(11-20)-oriented ScYAlN3 surface (space group P3m1), 6.3 Å thin film / PBE / electron affinity χ: 1.92 eV
anatase TiO2 (space group I41/amd), (110) surface, 8.0 Å film / PBE / electron affinity χ: 4.33 eV; vs experiment: TiO2 (anatase, I41/amd): electron affinity 4.2 eV
wurtzite CdSe (space group P63mc), (10-10) surface, 18.6 Å film / PBE+D3(BJ) / electron affinity χ: 4.55 eV; vs experiment: CdSe (hexagonal, P63mc): electron affinity 4.95 eV
ordered SnSe0.25S0.75 (space group Pm), 2D sheet, 1 ML / HSE06@PBE / electron affinity χ: 3.07 eV
(0001)-oriented ordered Sn0.5Ge0.5 surface (space group R-3m), 21.2-Å-thick slab passivated with hydrogen / r²SCAN / electron affinity χ: 4.37 eV
(110)-oriented anatase-type ZrO2 surface, 5.7 Å thin film / PBE / electron affinity χ: 2.78 eV; vs experiment: ZrO2 (phase not stated): electron affinity 2.07 eV
(11-20)-oriented InAlPAs surface (space group R3m), 6.2 Å thin film / PBE / electron affinity χ: 4.74 eV
(100)-oriented ordered Ge0.5Si0.5O2 surface (space group Pmn21), 8.4 Å thin film / PBE+D3(BJ) / electron affinity χ: 5.66 eV
zinc-blende BP (space group F-43m), (110) surface, 11.2 Å film / r²SCAN / electron affinity χ: 5.27 eV
orthorhombic PbO, 2D sheet, 2-layer slab / PBE+D3(BJ) / electron affinity χ: 2.32 eV
GaSe, Pb substituting for Ga in a sheet, under +2% of biaxial strain in its plane, 1 in 18 / r²SCAN / electron affinity χ: 4.46 eV
(100)-oriented Li3AlGa2O6 surface (space group C2/m), 12.6 Å thin film / PBEsol / electron affinity χ: 5.16 eV
Sb4SSe3Te2 (space group Cm), sheet, 2 layers / LDA (remark: doubtful) / electron affinity χ: 5.48 eV
(11-20)-oriented rhombohedral Al4C3 surface, 6.7 Å thin film / HSE06+D3(BJ) / electron affinity χ: 3.02 eV
(11-20)-oriented CuPt-ordered GaP0.5As0.5 surface, 7.8 Å thin film / WC / electron affinity χ: 4.12 eV
Ge4Se3S, sheet / HSE06 / electron affinity χ: 3.10 eV